Simulation summary

r2SCAN+rVV10 run on β-Si3N4(0001) with 6.0 OH and 6.0 NH per nm², etch step (*N)2(*NH)SiF + HF(g) → (*N)(*NH)SiF2 + *NH (HF breaking the Si-N back bond (to *N), with a neighbouring group of the surface as the proton's relay), 1.50 nm² cell (remark: one edge is a state of the slab's back; the surface is metastable, as it has a lower form) finished: highest occupied level of the slab (before the step, relative to vacuum) = -6.57 eV, lowest unoccupied level of the slab (before the step, relative to vacuum) = -1.95 eV
r2SCAN+rVV10 run on amorphous SiO2 with 4.1 OH per nm², reaction O-H* + SiMe2Cl2 → O-SiMe2Cl* + HCl (first ligand exchange), 1.45 nm² cell (remark: one patch of a glass that a learned potential made) finished: highest occupied level of the slab (after the step, with any gaseous product gone, relative to vacuum) = -7.56 eV, lowest unoccupied level of the slab (after the step, with any gaseous product gone, relative to vacuum) = -1.55 eV, change in the cell's outward dipole (after the step, with any gaseous product gone, from the surface before the step) = 0.29 e Å
r2SCAN+rVV10 run on Si(100)-(2×1), with one F on each dimer atom, etch step (*Si)2(*SiF)SnF + F2(g) → (*Si)2SnF2 + *SiF2 (F2 breaking the Sn-Si dimer bond; Sn in place of the reacting Si atom), 1.18 nm² cell (remark: its k-points omit Γ, so the gap may be too wide) finished: highest occupied level of the slab (before the step, relative to vacuum) = -6.86 eV, lowest unoccupied level of the slab (before the step, relative to vacuum) = -5.47 eV, highest occupied level of the slab (after the step, with any gaseous product gone, relative to vacuum) = -6.92 eV, lowest unoccupied level of the slab (after the step, with any gaseous product gone, relative to vacuum) = -5.52 eV
r2SCAN+rVV10 run on (111) surface of germanium with every outermost atom terminated by a single hydrogen atom, etch step (*Ge)GeF3 + H2O(g) → *GeH + GeF3(OH)(g) (H2O breaking the last Ge-Ge back bond; once the site has reacted with 2 HF), computational cell spanning 1.25 nm² in the surface plane (remark: its k-points omit Γ, so the gap may be too wide) finished: highest occupied level of the slab (before the step, relative to vacuum) = -5.44 eV, lowest unoccupied level of the slab (before the step, relative to vacuum) = -3.98 eV